crystal  space group  functional  result
Bi3GaO  Pm-3m  DFT (LDA)  density of states within about 0.2 eV of the Fermi level 0.837 states/eV per atom
Pb2SeTe  P4/nmm  SOGGA  volume 30.5 Å³/atom